## HfS2BrCl (space group No. 1)
r2SCAN meta-GGA results
remark: doubtful: it includes the strain energy of another functional's geometry
energy of mixing from HfS2Br2 and HfS2Cl2 in the P-1 structure: 3.907 meV/atom